{"formula": "Nb8FeCo7Si8", "sg": "P-4m2, tetragonal", "case": "far pair", "xc": "GAM", "remark": "doubtful: the moment doesn't fit the electron count, so bands are partly filled on this k-mesh", "total magnetic moment per cell [Bohr magnetons]": 1.343, "highest spin moment of any atom [Bohr magnetons]": 0.725}
{"formula": "Fe6Co3Pt4Ni3", "sg": "Cmmm, orthorhombic", "case": "iridium incorporated on the cobalt sublattice (next to 8 Fe and 4 Pt), 1 in 6", "xc": "hybrid DFT (HSE06)", "density of states N(E) averaged over approximately EF ± 0.4 eV [states/eV per atom]": 0.244, "spin polarization near the Fermi level [%]": -29.35, "total magnetic moment per cell [Bohr magnetons]": 58.91, "highest spin moment of any atom [Bohr magnetons]": 3.526}
{"formula": "NbSe4", "sg": "C2/c, monoclinic", "case": "tantalum incorporated on the niobium sublattice, 1 in 6", "xc": "DFT (r2SCAN)", "lattice parameter a [angstrom]": 8.418, "cell length b [angstrom]": 8.416, "c [angstrom]": 6.463, "avg. dopant–NN distance (8 neighbors) [angstrom]": 2.676, "ΔV_atom/V_atom [%]": 0.086}
{"formula": "Sr2ScO3Cl", "sg": "P4/nmm", "case": "neutral Cu interstitial, 28-atom cell", "xc": "PBEsol+U", "remark": "doubtful: the moment doesn't fit the electron count, so bands are partly filled on this k-mesh", "calculated width of the largest electronic gap close to EF [eV]": 2.867, "calculated HOMO-LUMO energy gap ΔEHL [eV]": 0.000}
{"formula": "Fe2AgS3", "case": "thin (001)-oriented layer, about 11 Å thick, with Te for the outermost S", "xc": "DFT (PBEsol)", "remark": "doubtful", "density of states N(E) averaged over approximately EF ± 0.2 eV [states/eV per atom]": 0.696, "spin polarization near the Fermi level [%]": 1.20, "highest spin moment of any atom [Bohr magnetons]": 2.263}
{"formula": "HfNb2VN4", "sg": "P3m1", "case": "neutral N vacancy (next to 3 Hf and 3 Nb), 32-atom cell, from the pure elements", "xc": "SCAN", "remark": "doubtful: it includes the strain energy of another functional's geometry", "E_f [eV]": 3.50}
{"formula": "Sc5Co4Pd", "sg": "P4/mmm", "case": "(110) surface, 8.7 Å film", "xc": "vdW-DF2", "remark": "doubtful: it includes the strain energy of another functional's geometry", "surface energy [J/m2]": 1.47}
{"formula": "SrPdSi3", "sg": "I4mm", "case": "Ge substituting for Si (5-fold site), 1 in 27", "xc": "optB88-vdW", "remark": "doubtful: it includes the strain energy of another functional's geometry", "substitution energy E_sub [eV]": 0.00}
{"formula": "monoclinic La2SiO5", "case": "strontium incorporated on the lanthanum sublattice (7-fold site), 1 in 8", "xc": "hybrid DFT (HSE06)", "substitution energy E_sub [eV]": 4.32}
{"formula": "Ti2Si3", "sg": "Fmmm, orthorhombic", "case": "scandium incorporated on the titanium sublattice (11-fold site), 1 in 12", "xc": "DFT (r2SCAN)", "lattice parameter a [angstrom]": 6.904, "cell length b [angstrom]": 7.120, "c [angstrom]": 12.05, "avg. dopant–NN distance (11 neighbors) [angstrom]": 2.836, "ΔV_atom/V_atom [%]": 1.223}
{"formula": "Pt2In3", "sg": "P-3m1", "xc": "DFT (r2SCAN)", "lattice parameter a [angstrom]": 4.569, "c [angstrom]": 5.581, "experimental value": "a = 4.53, c = 5.51 Å (D5_13)"}
{"formula": "Nb2RuPd5", "sg": "Pbam", "case": "neutral Pd vacancy (site 2 of 3), 32-atom cell, from the pure elements", "xc": "rSCAN", "remark": "doubtful: it includes the strain energy of another functional's geometry", "E_f [eV]": 2.09}
{"formula": "MgTiIrPt", "sg": "I-4m2, tetragonal", "case": "nickel incorporated on the platinum sublattice, 1 in 8", "xc": "hybrid DFT (HSE06)", "substitution energy E_sub [eV]": 1.47}
{"formula": "Ti2Rh", "sg": "I4/mmm", "case": "(001) surface, 19.4 Å film", "xc": "DFT (PBEsol)", "E_vac − EF [eV]": 4.15}
{"formula": "Ta5W3", "sg": "P4/mmm, tetragonal", "case": "neutral tantalum monovacancy (site 1 of 3), 32-atom cell, Ta-rich", "xc": "r²SCAN+rVV10", "E_f [eV]": 5.52}
{"formula": "θ-Al2O3", "sg": "C2/m, monoclinic", "case": "rhenium incorporated on the aluminum sublattice (4-fold site), 1 in 12", "xc": "hybrid DFT (HSE06)", "calculated width of the largest electronic gap close to EF [eV]": 2.924, "calculated HOMO-LUMO energy gap ΔEHL [eV]": 2.924, "total magnetic moment per cell [Bohr magnetons]": 2, "experimental value": "undoped Al2O3 (θ, C2/m): band gap = 7.4 eV"}